Calculated properties

According to r²SCAN, the Y$_2$BiO$_2$ (001) surface (space group I4/mmm) (top layer a half layer of Bi, then Y) has a half the trace of the surface stress tensor (tensile positive) of -0.1 N/m.